DFT results

When Nb4NiInC2 in P-6m2 is calculated with MACE-MPA-0 (machine-learned potential), the lowest optical phonon at the zone centre (negative if imaginary) is 48.58 cm⁻¹.